TaRhCu4 [F-43m] / DFT (PBEsol) / density of states within about 0.2 eV of the Fermi level: 0.325 states/eV per atom / shear modulus (Hill average): 92.39 GPa / Young's modulus (Hill average): 243.2 GPa / elastic constant C11: 360.9 GPa / elastic constant C12: 150.5 GPa / elastic constant C44: 84.71 GPa